Calculated properties

We ran r²SCAN on copper replacing palladium (Cu_{Pd}) (next to 4 In, 6 Pd and 4 Zn) in In2 Pd3 Zn1 (P4/mmm) (1 in 12) (remark: doubtful) and found that its substitution energy is 1.0 eV.
We ran PBEsol on calcium replacing barium (Ca_{Ba}) in Ba2 S3 Sr1 (P-3m1) (1 in 18) and found that its substitution energy is 0.2 eV.
We ran PBEsol on cobalt replacing nickel (Co_{Ni}) in La1 Ni1 P2 Rh1 (Cmme) (1 in 6) and found that its substitution energy is -0.2 eV.
We ran HSE06 on Au substituting for Si in Cu2CdSiS4 (Pmn21) (1 in 4) and found that its substitution energy is 4.9 eV.
When lead replacing platinum (Pb_{Pt}) in Cr3Si-type Mo3Pt (1 in 8) is calculated with PET-OMAD-S (machine-learned potential), the substitution energy is 2.2 eV.
When aluminum replacing silicon (Al_{Si}) in Ca1 Pt1 Ru1 Si2 (I-4m2) (1 in 10) is calculated with rMS-RPBEl (remark: doubtful: it includes the strain energy of another functional's geometry), the substitution energy is 0.4 eV.
When hafnium replacing niobium (Hf_{Nb}) (3-fold site) in C2 Ga1 Nb3 (P63/mmc) (1 in 24) is calculated with HSE06, the substitution energy is -0.2 eV.
We ran r²SCAN+D3(BJ)-ATM+SOC on Se substituting for Te in ZrTe (P-6m2) (1 in 18) (remark: doubtful: it includes the strain energy of another functional's geometry) and found that its substitution energy is -0.8 eV.
We ran HSE06 on Ga substituting for Pt (next to 3 Pt and 3 Te) in mitrofanovite Pt3Te4 (R-3m) (1 in 12) (remark: doubtful: it includes the strain energy of another functional's geometry) and found that its substitution energy is 1.0 eV.
We ran HSE06 on barium replacing cesium (Ba_{Cs}) in Br6 Cs2 Fe1 Na1 (I4/mmm) (1 in 6) (remark: not the ground state; doubtful: it includes the strain energy of another functional's geometry) and found that its substitution energy is -2.2 eV.
We ran HSE06 on iron replacing zirconium (Fe_{Zr}) in zirconium vanadate (Pa-3) (1 in 4) and found that its substitution energy is 9.1 eV.
When zinc replacing aluminum (Zn_{Al}) (site 1 of 3) in Al3 Au1 Ni4 (P4/mmm) (1 in 12) is calculated with r²SCAN+SOC, the substitution energy is 0.9 eV.